Sc9In3N2 (P-3m1), Zn substituting for In (site 2 of 2), 1 in 6 | DFT-PBEsol | DOS within ~0.4 eV of E$_F$: 0.749 states/eV per atom
Fe$_2$TlSe$_2$ (I4/mmm, tetragonal), point defect $\mathrm{Zn_{Fe}}$, 1/10 substitution | DFT-r2SCAN (remark: doubtful: the cells may differ in a second way, such as a distortion that only some of them made, so their differences needn't come from the stated change) | a: 3.870 Å | c lattice constant: 14.73 Å | mean dopant-site bond length (CN = 8): 2.718 Å | relative change in mean atomic volume: 1.853 %
TiAu$_4$Zn$_3$ (P4/mmm, tetragonal), point defect $\mathrm{Cd_{Au}}$, 1/16 substitution | v2-sregTM | DOS within ~0.4 eV of E$_F$: 0.506 states/eV per atom
Ca$_3$MgO$_8$ (R$\bar{3}$, rhombohedral) | DD-PBE0 | theoretical band gap: 6.99 eV